{"formula": "fluorinated monoclinic HfO2(-111), with 18.3 F per nm²", "case": "C atom (in CH3Al; bonded to 3 H and Al) of reacted AlMe3 (split into CH3Al (on F) and C2H6 (with no bond to the surface)), coverage 0.76 per nm²", "xc": "HSE06 ΔSCF on r2SCAN+rVV10 geometries", "remark": "its lab check passed, but had no case like this; the surface is metastable, as it has a lower form; other products may be lower", "C 1s core-electron binding energy (CEBE) from the adsorbate-free substrate's vacuum level on a scale anchored to one measured line [eV]": 290.96}
{"formula": "am-SiO₂ with a surface OH concentration of 4.1 per nm²", "case": "C atom (in a molecule with no bond to the surface; bonded to 3 H and O; one of 3 alike) of intact adsorbed Si(nPr)(OMe)3, adsorbed at an areal density of 0.69/nm²", "xc": "r2SCAN ΔSCF on r2SCAN+rVV10 geometries", "remark": "its lab check passed, but had no case like this; one small patch, and a learned potential made the glass; the surface is metastable, as it has a lower form", "C 1s core-electron binding energy (CEBE) from the adsorbate-free substrate's vacuum level on a scale anchored to one measured line [eV]": 292.13}
{"formula": "uncovered (0001) face of ruthenium", "case": "C atom (bonded to 3 H and N; one of 2 alike) of intact adsorbed SiMe3(NMe2), adsorbed at an areal density of 0.99/nm²", "xc": "PBEsol ΔSCF on r2SCAN+rVV10 geometries", "remark": "its lab check passed, but had no case like this", "C 1s core-level binding energy relative to EF (calibrated against one experimental peak) [eV]": 285.38}
{"formula": "uncovered (110) face of molybdenum", "case": "C atom (bonded to 3 H and N; one of 8 alike) of intact adsorbed Ti(NMe2)4, adsorbed at an areal density of 0.89/nm²", "xc": "PBEsol ΔSCF on r2SCAN+rVV10 geometries", "remark": "its lab check passed, but had no case like this; the hole is probably overscreened in this small cell; a charge-transfer final state, so the main line may lie higher", "C 1s core-level binding energy relative to EF (calibrated against one experimental peak) [eV]": 286.18}
{"formula": "Si(111) with a full monolayer of H, one bound to each top Si atom", "case": "C atom (in C5H9O2; bonded to 2 C and O) of reacted acetylacetone (enol) (turned into C5H9O2 (with H from the slab, on Si)), adsorbed at an areal density of 0.87/nm²", "xc": "PBEsol ΔSCF on r2SCAN+rVV10 geometries", "remark": "other products may be lower", "C 1s core-electron binding energy (CEBE) from the adsorbate-free substrate's vacuum level on a scale anchored to one measured line [eV]": 290.79}
{"formula": "Ir(111)-(2×2) with 0.25 ML of O in fcc sites", "case": "C atom (bonded to O and 2 C) of intact adsorbed hexafluoroacetylacetone (enol), adsorbed at an areal density of 0.98/nm²", "xc": "RPBE ΔSCF on r2SCAN+rVV10 geometries", "remark": "its lab check passed, but had no case like this; a bond of the surface opens", "C 1s core-level binding energy relative to EF (calibrated against one experimental peak) [eV]": 285.31}